Computed values

We ran HSE06 on C on S's site next to Ti on Mo's site in 2H-MoS2 (P63/mmc) (2H polytype, at the measured lattice, charge 0, Cs symmetry) and found that its average distance between the defect C atom and 2 neighboring Mo atoms is 1.981 Å.